| Formula | Symmetry | Theory | Average self-force constant of Zr [N/m] | Average self-force constant of Si [N/m] |
|---|---|---|---|---|
| ZrSi<sub>64</sub> | P-43m, No. 215 | r2SCAN | 272 | 209 |